Computed values

4H-SiC/Ti0.9B0.1O1.19N0.51 interface | r²SCAN with hybrid band edges (remark: a learned potential made the glass; this method failed a lab check: barrier for electrons) | conduction band offset (CBO, Ti0.9B0.1O1.19N0.51 relative to 4H-SiC) -0.724 eV